TiRh2Al8 [Immm], neutral Al vacancy (next to 8 Al, 2 Rh and 2 Ti), 33-atom cell
functional: DFT (PBEsol)
density of states within about 0.4 eV of the Fermi level: 0.440 states/eV per atom

Fe5Co [P-3m1], Zn substituting for Co, 25% Zn
functional: r2SCAN+rVV10
density of states within about 0.4 eV of the Fermi level: 0.982 states/eV per atom
spin polarisation near the Fermi level: -72.39 %
net spin moment of the cell: 60.07 μB
largest spin moment on one atom: 2.833 μB

tetragonal zirconium niobium copper silicide (ZrNbCu2Si4) [P4mm, No. 99]
functional: TM
density of states within about 0.4 eV of the Fermi level: 0.218 states/eV per atom

tetragonal intermetallic TiAuAl2 [P4/mmm, No. 123]
functional: DFT (PBEsol)
density of states within about 0.4 eV of the Fermi level: 0.483 states/eV per atom

tetragonal calcium germanide (CaGe3) [I4/mmm, No. 139]
functional: DFT (LDA)
remark: doubtful
density of states within about 0.4 eV of the Fermi level: 0.414 states/eV per atom

Pt2NiTe6 [P-31m]
functional: BEEF-vdW
density of states within about 0.4 eV of the Fermi level: 0.476 states/eV per atom

monoclinic intermetallic AuZnPd2In2 [Cm, No. 8]
functional: DFT (PBEsol)
density of states within about 0.4 eV of the Fermi level: 0.269 states/eV per atom

Bi2Te3-type In2Te3 [R-3m]
functional: r2SCAN+rVV10
density of states within about 0.4 eV of the Fermi level: 0.294 states/eV per atom

Ba4Mg3ZnGe4 [Imm2]
functional: rev-vdW-DF2
density of states within about 0.4 eV of the Fermi level: 0.325 states/eV per atom

trigonal intermetallic Zr3IrRh2Zn3 [P31m, No. 157], neutral vacant rhodium site, cell size N_atoms = 27
functional: DFT (PBEsol)
density of states within about 0.4 eV of the Fermi level: 0.741 states/eV per atom

tetragonal intermetallic TiCoNiZn [I-4m2, No. 119]
functional: BEEF-vdW
density of states within about 0.4 eV of the Fermi level: 0.652 states/eV per atom

hexagonal intermetallic Hf5Sn3 [P6_3/mcm, No. 193], niobium-for-hafnium substitution (8-fold site), 1 of 20 replaced
functional: DFT (PBEsol)
density of states within about 0.4 eV of the Fermi level: 0.609 states/eV per atom

1T-ZrTe2 [P-3m1], Ag substituting for Zr, 1 in 9
functional: hybrid DFT (HSE06)
density of states within about 0.4 eV of the Fermi level: 0.297 states/eV per atom

TiNbMoAl [P4mm], Hg substituting for Al, 1 in 8
functional: hybrid DFT (HSE06)
density of states within about 0.4 eV of the Fermi level: 0.411 states/eV per atom

La2Pt3Zn4In [P-4m2], neutral In-on-La antisite, 30-atom cell
functional: N12
density of states within about 0.4 eV of the Fermi level: 0.532 states/eV per atom

orthorhombic Ba3CaCo2Na2N2 [Fmmm, No. 69]
functional: DFT (r2SCAN)
density of states within about 0.4 eV of the Fermi level: 0.536 states/eV per atom

trigonal Hf2ZrSe2Te4 [P3m1, No. 156], neutral antisite selenium on the zirconium sublattice, cell size N_atoms = 36
functional: rVV10
density of states within about 0.4 eV of the Fermi level: 0.225 states/eV per atom

orthorhombic intermetallic Ca2Ag4Al5 [Fmmm, No. 69]
functional: DFT (LDA)
density of states within about 0.4 eV of the Fermi level: 0.320 states/eV per atom

orthorhombic intermetallic LaAl [Cmcm, No. 63], gallium-for-aluminum substitution (10-fold site), 1 of 16 replaced
functional: rev-vdW-DF2
density of states within about 0.4 eV of the Fermi level: 0.748 states/eV per atom

cubic intermetallic MgScCu2 [Fm-3m, No. 225], cadmium-for-magnesium substitution, 1 of 8 replaced
functional: SOGGA
density of states within about 0.4 eV of the Fermi level: 0.622 states/eV per atom

cubic intermetallic ScTaCr4 [F-43m, No. 216], neutral vacant chromium site, cell size N_atoms = 24
functional: DFT (LDA)
density of states within about 0.4 eV of the Fermi level: 0.972 states/eV per atom

tetragonal intermetallic AgCu15Al4 [P4/mmm, No. 123]
functional: HISS
density of states within about 0.4 eV of the Fermi level: 0.229 states/eV per atom

tetragonal intermetallic Ti4Rh5Cu [P4/mmm, No. 123]
functional: BEEF-vdW
density of states within about 0.4 eV of the Fermi level: 0.917 states/eV per atom

TaW3Mo [Fmm2]
functional: DFT (r2SCAN)
density of states within about 0.4 eV of the Fermi level: 0.433 states/eV per atom
shear modulus (Hill average): 127.7 GPa
Young's modulus (Hill average): 333.2 GPa
Poisson's ratio (Hill average): 0.305
longitudinal speed of sound in a polycrystal: 5.179 km/s
transverse speed of sound in a polycrystal: 2.742 km/s